Simulation summary

Bi6Se4S2Te3 (space group No. 12) | PET-MAD-S 1.6+D3(BJ) (machine-learned potential) | Voigt–Reuss–Hill shear modulus 17.96 GPa | E_VRH 45.80 GPa | E − E(Cm ordering) 0.337 meV/atom | Poisson's ratio (Voigt–Reuss–Hill average) 0.275